{"compound": "CoIrO4", "space_group": "P-421m", "method": "PBE", "magnetic moment [μB per atom]": 0.02}
{"compound": "dimercury difluoride (HgF)", "space_group": "I4/mmm", "method": "HSE06", "calculated least direct gap [eV]": 3.64}
{"compound": "Li4Fe5(PO4)6", "space_group": "P-1", "method": "r²SCAN+U", "density [g/cm³]": 3.25, "energy above competing phases [meV/atom]": 10}
{"compound": "Tm3Cu4Ge4", "space_group": "Immm", "method": "PBE", "formation energy [eV per atom]": -0.62}
{"compound": "LiAgF3", "space_group": "Im-3", "method": "r2SCAN", "density [g/cm³]": 5.24, "energy above competing phases [meV/atom]": 16, "cohesive energy [eV/atom]": 3.47, "states at Fermi level [per eV per atom]": 0.65}
{"compound": "AgTaCl7", "space_group": "P-1", "method": "r²SCAN+rVV10", "density [g/cm³]": 3.78, "energy above competing phases [meV/atom]": 32, "cohesive energy [eV/atom]": 3.56}
{"compound": "Na2FeBr4", "space_group": "Cmmm", "method": "r²SCAN+U", "density [g/cm³]": 3.53, "energy above competing phases [meV/atom]": 12}
{"compound": "CaBeSbH", "space_group": "P3m1", "method": "PBE", "magnetic moment [μB per atom]": 0.00}
{"compound": "Ta2NbI7", "space_group": "Immm", "system": "no spin", "method": "r²SCAN+rVV10", "formation energy [eV per atom]": -0.55}
{"compound": "RbNi6O11", "space_group": "P31m", "method": "r²SCAN+rVV10", "formation energy [eV per atom]": -1.04}
{"compound": "K2CoMnS4", "space_group": "C222", "method": "r2SCAN", "magnetic moment [μB per atom]": 0.00}
{"compound": "MnRu2", "space_group": "Pnma", "method": "r2SCAN", "calculated band gap [eV]": 0.00}
{"compound": "rubidium orthovanadate (Rb3VO4)", "space_group": "I-42m", "method": "r2SCAN", "formation energy [eV per atom]": -2.29}
{"compound": "manganic oxide (Mn2O3)", "space_group": "Pbcn", "method": "r²SCAN+rVV10", "calculated band gap [eV]": 0.25, "expt.": "Mn2O3 (ζ, perovskite, P-1): band gap 0.45 eV (direct)"}
{"compound": "AuBrF", "space_group": "I-42d", "method": "HSE06", "calculated least direct gap [eV]": 2.34}
{"compound": "Rb4Mn3Cl12", "space_group": "Cmmm", "method": "PBE", "volume [Å³ per atom]": 27.9}